Simulation summary

When an isolated Rh adatom at an W-alloyed B-type step edge on Rh(111) (W in alternate edge sites) is calculated with PBEsol (remark: the added element's arrangement is assumed), the adsorption energy difference between the foot of the step and the terrace (step minus terrace, negative if the step is favored) is -1.376 eV.
We ran r2SCAN+rVV10 on a surface N atom (bonded to 2 H and Si, and to Si of the adsorbate; level with the adsorbate-free surface's top heavy atom) beside intact adsorbed SiF4 on β-Si3N4(0001) with 6.0 NH2 and 6.0 NH per nm² (coverage 0.67 per nm²) and found that its N–H bond length is 1.02 Å, its N–Si bond length is 1.83 Å and its d(N–Si_ads) is 1.87 Å.
When the etch step (*Si)(*SiF)2SiF + HF(g) → (*Si)(*SiF)SiF2 + *SiHF (HF breaking the Si-Si chain bond) on Si(110) with a monolayer of F (one on each outermost Si atom) (1.25 nm² cell) is calculated with rev-vdW-DF2//r2SCAN+rVV10 (remark: not checked against measurements), the pre-reaction adsorption energy (negative = favorable) is -0.20 eV and the ΔE (separated reactants → product) is -0.18 eV.
When the etch step *AlF3 + HF(g) → *AlF3-F + H (on 1 O) (HF splitting its H-F bond) on fluorinated α-Al2O3(0001), with 15.3 bridging F per nm² (1.37 nm² cell) is calculated with rev-vdW-DF2//r2SCAN+rVV10 (remark: not checked against measurements; a lower path may exist; a surface atom is also pulled from its site), the ΔE‡ relative to the adsorbed reactants is 3.88 eV and the ΔETS vs. isolated reactants is 3.75 eV.
We ran LAK ΔSCF on r2SCAN geometries on an In atom (with a share of the trapped electrons; neighbours O at 2.06, 2.20, 2.32, 2.38 and 2.46 Å; nearest metal In at 2.96 Å; 2.99 Å from the defect) at interstitial H (charge -1; as a hydroxyl; nearest metals In at 2.4 Å, In at 2.5 Å, Ga at 2.8 Å, In at 2.9 Å and In at 3.0 Å) in amorphous InGaO_x (In/Ga = 1/1) (remark: not checked against measurements; a learned potential made the glass; it may ionize in a larger cell; metals trap two of the electrons, and in HSE06 such forms are almost never as stable as charge +1; includes a lasting rearrangement of the glass; without the cell's charged background, about 0.2 eV higher per unit of positive charge) and found that its In 3d core-level shift (CLS) from the mean In binding energy in the pristine film is -0.70 eV.
When CF2 adsorbed on fluorinated monoclinic HfO2(001), with 7.6 bridging F per nm² (coverage 0.95 per nm², intact) is calculated with rev-vdW-DF2//r2SCAN+rVV10 (remark: not checked against measurements; one of several forms of this termination; the surface is metastable, as it has a lower form; at best metastable, as a reacted form is lower in r2SCAN+rVV10), the energy of adsorption, negative when adsorption is favorable is -1.06 eV.
We ran ωB97X-D3(BJ) on gaseous SOCl (name: chlorooxosulfur) and found that its zero-point energy correction is 0.128 eV.
We ran PBEsol on polar o-ZrO2 with 3.12% of the cations replaced by Sr and 1.56% of the O sites left vacant as compensation ((111) film at +3% biaxial strain, one quasi-random Zr31SrO63 cell, single domain, axis 1 the long one and 3 along the polarization as counted from fluorite) (remark: not checked against measurements) and found that its piezoelectric tensor element e33 is -1.46 C/m², its piezoelectric tensor element e31 is -1.98 C/m², its piezoelectric tensor element e32 is -2.73 C/m², its piezoelectric tensor element e15 is -0.20 C/m² and its piezoelectric tensor element e24 is 1.09 C/m².
We ran HSE06 at r2SCAN's lattice on a fluorine atom occupying an oxygen lattice site paired with a nitrogen atom occupying an oxygen lattice site in ordered Hf0.5Zr0.5O2 (space group No. 7) (polar orthorhombic phase, Hf and Zr in alternate (001) planes, charge +2, at a 3-fold site of O, C1 symmetry, local vibrational mode: the only one) (remark: its lab check passed, but had no case like this; the structure may be metastable in r2SCAN; may lie within the host's longitudinal optical band) and found that its harmonic wavenumber is 853 1/cm.
We ran optB88-vdW//rev-vdW-DF2 on Al(EtCp) adsorbed on Al/Co-terminated CoAl(110) (remark: the same calculation in rev-vdW-DF2 missed its lab check on binding energies) and found that its ΔG of adsorption at 200 °C and a pressure of 10 Pa, harmonic adsorbate model is -1.78 eV, its ΔG of adsorption at 300 °C and a pressure of 10 Pa, harmonic adsorbate model is -1.50 eV and its ΔG of adsorption at 400 °C and a pressure of 10 Pa, harmonic adsorbate model is -1.23 eV.
We ran r²SCAN on the C-H interstitial pair in Cu (space group No. 225) (108-site supercell) (remark: not checked against measurements) and found that its binding energy (most stable structure identified, positive for attraction and negative for repulsion) is 0.007 eV.
We ran LAK on r2SCAN geometries on an O atom (bonded to 1 In and 2 Ga; 2.85 Å from the defect) at interstitial H (charge -1; as a hydroxyl; nearest metals Ga at 2.3 Å, In at 2.5 Å, Ga at 2.6 Å, In at 2.8 Å and Ga at 2.9 Å) in amorphous In-Ga-Zn oxide (In:Ga:Zn = 1:2:1) (remark: such values missed their lab check; a learned potential made the glass; it may ionize in a larger cell; metals trap two of the electrons, and in HSE06 such forms are almost never as stable as charge +1; includes a lasting rearrangement of the glass) and found that its ¹⁷O C_Q is 4.98 MHz.